Computed values

HSE06 hybrid DFT predicts that Li2Mg2Hf3N6 [P3m1] has a calculated band gap of 0.95 eV.
r2SCAN meta-GGA gives La$_3$Cu$_4$Sn$_4$ [#71] a volume per atom of 22.9 Å^3/atom.
GGA-PBEsol gives h-ScRuSi a formation energy of -0.95 eV atom⁻¹.
the study of adsorption in HSE06 (starting from r2SCAN+rVV10's structures) gives the (10-110) surface of Ca4HfP2Se3 [R-3m] (slab: large) a CO adsorption energy (HSE06) of -0.66 eV.
G0W0@r2SCAN, with spin-orbit coupling where it matters, averaged at 300 K, over all directions gives Sb4TeSe5 [Pmn21] (start: r²SCAN, carriers: electrons) an average electron effective mass (G0W0) of 0.38 m_e.
r2SCAN meta-GGA predicts that CoCuAl$_2$ [#123] has a largest atomic magnetic moment of 0.91 μB, a saturation magnetisation μ_0M_s of 0.00 T, an unsigned degree of spin polarisation at E$_F$ of 0.00 % and an energy by which FM order is favored over the best competing order of -11 meV per magnetic atom.
r2SCAN meta-GGA gives AgSbTeO$_6$ [#149] a formation energy of -1.08 eV atom⁻¹.
r2SCAN meta-GGA predicts that LaBiO$_4$ [#15] has a crystal density of 7.67 g/cm³, a ΔE vs. competing phases of 18 meV per atom and a cohesive energy of the solid of 5.09 eV atom⁻¹.
r2SCAN meta-GGA predicts that the (100) surface of Na2PdPtCuAg [P-1] (remark: on (100), with the saddle 0.17 eV below the gas) has an E$_a$(H$_2$O(g) dissociative adsorption, r2SCAN) of 0.00 eV.
r2SCAN meta-GGA gives Ca$_2$MgPt$_7$P$_3$ [#119] a shear modulus of elasticity of 58 GPa and a Young's modulus of elasticity of 154 GPa.
r2SCAN+rVV10 gives La$_3$AsP$_2$ [#164] a magnetic moment of 0.00 μB per atom.
LAK predicts that TiNiSn [F-43m] has a magnetic moment of 0.00 μB per atom.
HSE06 hybrid DFT gives tetraarsenic trisulfide [#11] a calculated lowest direct bandgap of 2.98 eV.
r2SCAN meta-GGA predicts that Li$_{29}$Mg$_6$Ni$_4$ [#139] has a shear modulus of elasticity of 10 GPa and a Young's modulus of elasticity of 25 GPa.
r2SCAN meta-GGA predicts that CsHf6Ta6Ge3C6Cl6 [P-62m] has a formation energy of -1.14 eV atom⁻¹.
band alignment (HSE06, as a correction to r2SCAN+rVV10) predicts that the (0 1 1) Be$_3$Zn$_5$As$_4$I$_4$ surface [#1] (against: water) has a band-edge margin for hydrogen production at pH 7 with the HSE06 hybrid functional of 1.29 eV, a HSE06 driving force for water oxidation at pH 7 of 0.49 eV and a limiting overpotential available for splitting neutral water on the most stable crystal face at the HSE06 level of 0.49 eV.